Computed values

DD-RSH-CAM gives vanadium replacing tantalum in orthorhombic Ta3N5 (on the 8f site with 6 N neighbours at a mean 2.09 Å) a nearest-neighbour distance dNN of V (neighbour: N), charge +4 of 1.79 angstrom, a V displacement from the ideal lattice site, charge state +4 of 0.37 angstrom, a nearest-neighbour distance dNN of V (neighbour: N), charge +3 of 1.85 angstrom, a V displacement from the ideal lattice site, charge state +3 of 0.64 angstrom, a nearest-neighbour distance dNN of V (neighbour: N), charge 0 of 1.72 angstrom and a V displacement from the ideal lattice site, charge state 0 of 0.17 angstrom.